DFT results

In2GaAl2As5 (Imm2), (010) surface, 6.2 Å film; GGA-PBEsol; valence band maximum below the vacuum level 5.0 eV
HfCo2Al5 (I4/mmm), Pt substituting for Co, 1 in 8; HSE; substitution energy E_sub -1.4 eV